Computed values

Formula	Symmetry	Functional	Computed least direct gap [eV]
H<sub>8</sub>Si<sub>9</sub>C<sub>4</sub>O<sub>15</sub>F<sub>6</sub>	P1, #1	HSE	5.56